TiSi<sub>2</sub> (Cmcm), oxygen atoms inserted at random interstitial positions, 3.0 per 100 lattice sites, begun on the site that a later DFT search found by LDA on PBEsol geometries => change in energy per interstitial if begun instead on the site that a learned potential chose 0.18 eV
a-In–Ga–Zn–O with cation ratio In:Ga:Zn = 3:2:1, O atom (bonded to 2 Ga and 1 Zn; 3.20 Å from the defect) at interstitial H (charge -1; as a hydroxyl; nearest metals Ga at 2.3 Å, Ga at 2.6 Å, Zn at 2.6 Å, Ga at 2.7 Å and In at 2.9 Å) by r²SCAN (remark: not checked against measurements; a learned potential made the glass; it may ionize in a larger cell; metals trap two of the electrons, and in HSE06 such forms are almost never as stable as charge +1; without the cell's charged background, about 0.2 eV higher per unit of positive charge; with the core hole its sign may differ) => initial-state chemical shift of the O 1s binding energy from its mean in the defect-free film 0.56 eV, initial-state chemical shift of the O 1s XPS binding energy from the same atom's defect-free value 0.10 eV